DFT results

r²SCAN-D4//ωB97X-D3(BJ) run on gas-phase dissociative electron attachment e⁻ + GeCl(NMe2) → GeCl⁻ + NMe2 (remark: not checked against measurements) finished: thermochemical threshold Eth(0 K) = 1.78 eV
PBE0-D3(BJ)//ωB97X-D3(BJ) run on neutral loss of CF3 on electron ionization of gaseous CF3CHFCHF2 (products: CHF2CHF⁺ + CF3 + 2 e⁻), parent molecule: 1,1,1,2,3,3-hexafluoropropane finished: thermochemical threshold Eth(0 K) = 13.13 eV
ωB97M-V//ωB97X-D3(BJ) run on SnFBr⁺ + Br + 2e⁻ channel in electron ionization of gaseous SnFBr2 (remark: not checked against measurements) finished: thermochemical threshold Eth(0 K) = 11.31 eV
B2GP-PLYP-D3(BJ)//ωB97X-D3(BJ) run on gas-phase EI fragmentation pathway AsHF2 + e⁻ → AsHF + F⁺ + 2e⁻ (remark: not checked against measurements) finished: thermochemical threshold Eth(0 K) = 21.96 eV
CCSD(T)//ωB97X-D3(BJ) run on the gas-phase dissociative ionization e⁻ + GeH3(SiMe3) → GeH3⁺ + SiMe3 + 2 e⁻ (remark: not checked against measurements) finished: thermochemical threshold Eth(0 K) = 11.24 eV
r²SCAN-D4//ωB97X-D3(BJ) run on gas-phase dissociative electron attachment e⁻ + SiMe2(OSiH3) → SiMe2⁻ + SiH3O (remark: not checked against measurements) finished: thermochemical threshold Eth(0 K) = 4.01 eV
B2GP-PLYP-D3(BJ)//ωB97X-D3(BJ) run on gas-phase electron-impact dissociative ionization Al(NH2)2 + e⁻ → NH2⁺ + Al(NH2) + 2e⁻ (remark: not checked against measurements) finished: thermochemical threshold Eth(0 K) = 13.74 eV
PBE0-D3(BJ)//ωB97X-D3(BJ) run on gas-phase ion-pair formation e⁻ + AlH2Me → AlHMe⁺ + H⁻ + e⁻ (remark: not checked against measurements) finished: thermochemical threshold Eth(0 K) = 9.48 eV
PBE0-D3(BJ)//ωB97X-D3(BJ) run on gas-phase dissociative electron attachment e⁻ + ZnEt(OtBu) → Zn(OtBu) + C2H5⁻ (remark: not checked against measurements) finished: thermochemical threshold Eth(0 K) = 3.23 eV
ωB97M-V//ωB97X-D3(BJ) run on gas-phase dissociative electron attachment e⁻ + SnMe3I → SnMe2I⁻ + CH3 (remark: not checked against measurements) finished: thermochemical threshold Eth(0 K) = 0.45 eV
B2GP-PLYP-D3(BJ)//ωB97X-D3(BJ) run on gas-phase dissociative ionization e⁻ + BCl2(OEt) → BCl2 + OEt⁺ (rearranged) + 2 e⁻ (remark: not checked against measurements) finished: thermochemical threshold Eth(0 K) = 12.09 eV
CCSD(T)//ωB97X-D3(BJ) run on the gas-phase dissociative ionization e⁻ + CF2Cl2 → CFCl2⁺ + F + 2 e⁻ finished: thermochemical threshold Eth(0 K) = 13.11 eV
ωB97M-V//ωB97X-D3(BJ) run on the gas-phase dissociative electron attachment e⁻ + BeCl2 → BeCl + Cl⁻ (remark: not checked against measurements) finished: thermochemical threshold Eth(0 K) = 2.08 eV
ωB97M-V//ωB97X-D3(BJ) run on the gas-phase dissociative ionization e⁻ + TiCl3(NCO) → TiCl2(NCO) + Cl⁺ + 2 e⁻ (remark: not checked against measurements) finished: thermochemical threshold Eth(0 K) = 16.66 eV
B2GP-PLYP-D3(BJ)//ωB97X-D3(BJ) run on the gas-phase dissociative ionization e⁻ + AlMeEt → AlMe + C2H5⁺ + 2 e⁻ (remark: not checked against measurements) finished: thermochemical threshold Eth(0 K) = 9.72 eV
r²SCAN-D4//ωB97X-D3(BJ) run on the gas-phase dissociative ionization e⁻ + TeMe(SiH3) → Te(SiH3)⁺ + CH3 + 2 e⁻ (remark: not checked against measurements) finished: thermochemical threshold Eth(0 K) = 10.53 eV
B2GP-PLYP-D3(BJ)//ωB97X-D3(BJ) run on SbBr⁺ + O + 2e⁻ channel in electron ionization of gaseous SbOBr (remark: not checked against measurements) finished: thermochemical threshold Eth(0 K) = 12.65 eV
CCSD(T)//ωB97X-D3(BJ) run on gas-phase ion-pair formation e⁻ + AlMe2(tBu) → AlMe2⁻ + tBu⁺ + e⁻ (remark: not checked against measurements) finished: thermochemical threshold Eth(0 K) = 8.84 eV
CCSD(T)//ωB97X-D3(BJ) run on dissociative attachment of a free electron to TiClI (gas phase, products TiI⁻ and Cl) (remark: not checked against measurements) finished: thermochemical threshold Eth(0 K) = 3.71 eV
B2GP-PLYP-D3(BJ)//ωB97X-D3(BJ) run on gas-phase electron-impact dissociative ionization SeCl(NH2) + e⁻ → NH2⁺ + SeCl + 2e⁻ (remark: not checked against measurements) finished: thermochemical threshold Eth(0 K) = 13.63 eV
B2GP-PLYP-D3(BJ)//ωB97X-D3(BJ) run on the gas-phase dissociative electron attachment e⁻ + W(CO)(NH3) → W(NH3)⁻ (as loosely held pieces) + CO (remark: not checked against measurements) finished: thermochemical threshold Eth(0 K) = 1.59 eV
ωB97M-V//ωB97X-D3(BJ) run on gas-phase dissociative ionization e⁻ + ZnH(iPr) → Zn(iPr) + H⁺ + 2 e⁻ (remark: not checked against measurements) finished: thermochemical threshold Eth(0 K) = 16.73 eV
B2GP-PLYP-D3(BJ)//ωB97X-D3(BJ) run on the gas-phase dissociative electron attachment e⁻ + SiMe(SH) → SiMe + SH⁻ (remark: not checked against measurements) finished: thermochemical threshold Eth(0 K) = 1.57 eV
r²SCAN-D4//ωB97X-D3(BJ) run on Si(OSiH3)⁺ + H + 2e⁻ channel in electron ionization of gaseous SiH(OSiH3) (remark: not checked against measurements) finished: thermochemical threshold Eth(0 K) = 9.42 eV
B2GP-PLYP-D3(BJ)//ωB97X-D3(BJ) run on the gas-phase dissociative ionization e⁻ + WHCl2 → WHCl + Cl⁺ + 2 e⁻ (remark: not checked against measurements) finished: thermochemical threshold Eth(0 K) = 17.45 eV
ωB97M-V//ωB97X-D3(BJ) run on Mo(CO)2⁻ formation from gaseous Mo(CO)2(NH3) by electron-induced dipolar dissociation with loss of NH3⁺ (remark: not checked against measurements; a ground state's spin is unsure) finished: thermochemical threshold Eth(0 K) = 10.25 eV
r²SCAN-D4//ωB97X-D3(BJ) run on neutral loss of PF3 on electron ionization of gaseous W(PF3)3 (products: W(PF3)2⁺ + PF3 + 2 e⁻) (remark: not checked against measurements; a ground state's spin is unsure) finished: thermochemical threshold Eth(0 K) = 10.14 eV
PBE0-D3(BJ)//ωB97X-D3(BJ) run on gas-phase ion-pair dissociation e⁻ + AsO2I → AsO2⁻ + I⁺ + e⁻ (remark: not checked against measurements) finished: thermochemical threshold Eth(0 K) = 8.58 eV
B2GP-PLYP-D3(BJ)//ωB97X-D3(BJ) run on gas-phase dissociative electron attachment e⁻ + BiMe → Bi + CH3⁻ (remark: not checked against measurements) finished: thermochemical threshold Eth(0 K) = 1.78 eV
CCSD(T)//ωB97X-D3(BJ) run on gas-phase dissociative ionization e⁻ + YH(NHMe)2 → YH(NHMe)⁺ + NHMe + 2 e⁻ (remark: not checked against measurements) finished: thermochemical threshold Eth(0 K) = 9.66 eV
r²SCAN-D4//ωB97X-D3(BJ) run on neutral loss of CF3 on electron ionization of gaseous SiH2(CF3) (products: SiH2⁺ + CF3 + 2 e⁻) (remark: not checked against measurements) finished: thermochemical threshold Eth(0 K) = 11.63 eV
PBE0-D3(BJ)//ωB97X-D3(BJ) run on the gas-phase dissociative ionization e⁻ + [LiCl]2 → LiCl⁺ + LiCl + 2 e⁻ (remark: not checked against measurements) finished: thermochemical threshold Eth(0 K) = 11.84 eV